Simulation summary

the aqueous cleavage of the Si-Sn bond of SiH2(OH)-SnH3 (a cluster model of SiGeSn) by HF2⁻, 3 further explicit waters, etchant at 1 mol/L, direct path with no adduct by ωB97M-V/C-PCM//B3LYP-D4 (remark: this method missed its lab check) => reactant-complex free energy at 25 °C, referenced to the free reactants 21.5 kJ/mol, Gibbs energy of the first transition state relative to the separated reactants (Si-F forms, Si-Sn breaks and 2 H transfers, 25 °C) 59.9 kJ/mol, Gibbs energy of the first intermediate relative to the separated reactants (with the bond broken and a new group on the center, 25 °C) -13.9 kJ/mol, free energy of the Si–F bond-forming/H-transfer transition state TS2 at 25 °C relative to the reactants at infinite separation 8.8 kJ/mol, Gibbs free energy of the second intermediate (bond cleaved, new group on the central atom) relative to the separated reactants at 25 °C -8.0 kJ/mol, Gibbs free energy of intermediate 3 (bond cleaved, new group on the central atom) relative to the separated reactants at 25 °C -27.5 kJ/mol